Calculated properties

| Compound | Symmetry | Case | Method | Remark | Result |
|---|---|---|---|---|---|
| HfNiSi3 | Cmmm | (100) surface plane, t_film = 3.9 Å | PBEsol | - | E_surf 1.66 J/m² |
| CdHgSeTe | P3m1 | neutral Cu interstitial, 48-atom cell | r²SCAN | doubtful: the cell, or its vacuum, may be too small for this result | largest displacement of a host atom 1.227 Å |
| Ba4NiSbO8 | P2/m | substitutional Sr on the Ba site (Sr_{Ba}) (site 2 of 2), 1 in every 8 substituted | HSE06 | doubtful: it includes the strain energy of another functional's geometry | substitution energy E_sub -0.08 eV |
| YAg5Al7 | C2 | substitutional Ge on the Al site (Ge_{Al}) (next to 6 Ag, 7 Al and 1 Y), 1 in every 14 substituted | r²SCAN | - | substitution energy E_sub 0.41 eV |
| HfTi3C2N2 | R3m | (11-20) surface plane, t_film = 4.6 Å | HSE06 | - | density of states within about 0.2 eV of the Fermi energy 0.224 states/eV per atom |
| Sr2Rh4BiSb3 | C222 | - | HSE06 | - | density of states within about 0.4 eV of the Fermi energy 0.472 states/eV per atom |
| MgBeZn2O4 | I-42m | - | TASK | - | optical transition energy (median) 11.96 eV |
| TaWN | P4/nmm | (100) surface plane, t_film = 9.2 Å | PBEsol | - | density of states within about 0.2 eV of the Fermi energy 0.518 states/eV per atom |
| In2Ga2S3Se3 | C2 | (100) surface, 4.8 Å film | r²SCAN | - | E_vac − E_VBM 6.15 eV |
| CdZn5S4Se2 | Pm | substitutional Bi on the Se site (Bi_{Se}) (site 1 of 2), 1 in every 4 substituted | HSE06 | - | calculated widest band gap in the vicinity of the Fermi level 0.802 eV; calculated occupied-unoccupied gap 0.000 eV |
| InS | R-3m | two-dimensional (2D) nanosheet, 1L | rVV10 | - | direction-averaged hole mass mh (harmonic mean) 3.833 mₑ |
| Ca6Sn2O | Fm-3m | (111) surface plane, t_film = 22.5 Å | r²SCAN | - | WF 3.30 eV |